{"compound": "rhombohedral BaRhPd2Ga4 (11-20)", "space_group": "R-3m", "system": "film thickness 10.6 Å", "method": "hybrid DFT (HSE06)", "remark": "doubtful: it includes the strain energy of another functional's geometry", "surface formation energy [J/m^2]": 0.91}
{"compound": "monoclinic HfTa2MoC4 (010)", "space_group": "C2/m", "system": "film thickness 4.7 Å", "method": "DFT (r2SCAN)", "surface formation energy [J/m^2]": 3.46}
{"compound": "monoclinic Ir2Co (001)", "space_group": "C2/m", "system": "film thickness 12.0 Å", "method": "r2SCAN+rVV10", "remark": "doubtful: it includes the strain energy of another functional's geometry", "surface formation energy [J/m^2]": 3.34}
{"compound": "tetragonal Cu2AlBS4 (100)", "space_group": "I-4", "system": "film thickness 12.7 Å", "method": "MS1", "remark": "doubtful: it includes the strain energy of another functional's geometry", "surface formation energy [J/m^2]": 1.00}
{"compound": "tetragonal Mg2Pt4Pd2B (101)", "space_group": "I4/mmm", "system": "film thickness 13.9 Å", "method": "DFT (r2SCAN)", "surface formation energy [J/m^2]": 1.72}
{"compound": "tetragonal Cd2OTe (110)", "space_group": "I-42d", "system": "film thickness 6.1 Å", "method": "DFT-PBEsol", "surface formation energy [J/m^2]": 0.43}
{"compound": "YZn2Ga", "space_group": "P63/mmc", "system": "(10-10) surface, 3.7 Å film", "method": "hybrid DFT (HSE06)", "remark": "doubtful: it includes the strain energy of another functional's geometry", "surface formation energy [J/m^2]": 1.39}
{"compound": "tetragonal Li2RaGeSe4 (100)", "space_group": "I-42m", "system": "film thickness 3.5 Å", "method": "DFT (r2SCAN)", "surface formation energy [J/m^2]": 0.41}